half-Heusler ZrCoSb [F-43m], neutral H interstitial, 24-atom cell, from the pure elements | DFT-PBEsol | formation energy 0.97 eV
Ca2AsCl [P3m1, No. 156], neutral Ca-site vacancy (4-fold site), (0001) biaxial strain ε = +1.5% (indexed on the ordered crystal's axes), 36 atoms per cell, elemental reference states | PET-OMat-S (machine-learned potential) | formation energy 4.06 eV